Q: What does r2SCAN with a full core hole give for an O atom (neighbours In at 2.12 Å (which has 6 O), In at 2.16 Å (5 O), In at 2.20 Å (7 O), In at 2.27 Å (6 O)) in non-crystalline In-Ga oxide of metal composition In:Ga = 2:1 (quenched structure 2, no defects, broadening of 1 eV, energy axis shifted so the ZnO peak matches experiment) (remark: such values missed their lab check; a learned potential made the glass)?
A: The oxygen K-edge XAS onset (0.25 Mb cross-section threshold) is 531.65 eV, the O K-edge XAS intensity-weighted average energy (IWAE, 528–548 eV) is 538.52 eV, the O K-edge XANES peak energy (peak 1 of 3) is 533.3 eV, the photon energy of O K-edge absorption peak 2 of 3 is 538.2 eV and the oxygen K-edge NEXAFS peak position (3rd peak out of 3) is 545.6 eV.

Q: What does r2SCAN with a full core hole give for an O atom (neighbours Ga at 1.90 Å (which has 4 O), In at 2.12 Å (5 O), In at 2.29 Å (6 O), In at 2.32 Å (5 O)) in In-Ga-Zn oxide (amorphous, 2:1:1 metal atomic ratio) (quenched structure 5, no defects, broadening of 1 eV, energy axis shifted so the ZnO peak matches experiment) (remark: such values missed their lab check; a learned potential made the glass)?
A: The oxygen K-edge XAS onset (0.25 Mb cross-section threshold) is 532.23 eV, the O K-edge XAS intensity-weighted average energy (IWAE, 528–548 eV) is 538.27 eV, the O K-edge XANES peak energy (peak 1 of 2) is 533.7 eV and the photon energy of O K-edge absorption peak 2 of 2 is 538.6 eV.